- As2SeS2 (space group Pnma): r2SCAN+rVV10 crystallographic density D_x 3.61 g/cc, energy relative to competing phases 26 meV/atom, atomization energy per atom 3.14 eV/atom
- Y4Cr2NbSbO14 (space group P2221): r2SCAN+U crystallographic density D_x 5.63 g/cc, energy relative to competing phases 11 meV/atom